When Sr6GaN5 (P63/mcm) is calculated with HSE06 with spin–orbit coupling, the intrinsic carrier concentration at 600 K is 1.1e+15 per cm³.